1. Si nitride Si-N scission by H3PO4 (Si(NH2)2F-NHSiH3 cluster, aqueous phase), 1 M etchant, 6 more waters treated explicitly, associative channel: ωB97M-V/SMD//B3LYP-D4 (remark: this method missed its lab check) ΔE_elec of the reactant complex vs. separated reactants -62.1 kJ mol⁻¹, electronic energy of the first transition state (Si-O bond formation) relative to the separated reactants -49.5 kJ mol⁻¹, electronic energy of the first intermediate (adduct) relative to the separated reactants -124.1 kJ mol⁻¹, electronic energy of TS2 (H transfer) relative to the separated reactants -112.5 kJ mol⁻¹, electronic energy ΔE of intermediate 2 (adduct) referenced to the free reactants -152.3 kJ mol⁻¹, third-transition-state electronic energy ΔE measured from the isolated reactants (Si–O bond making) -112.6 kJ mol⁻¹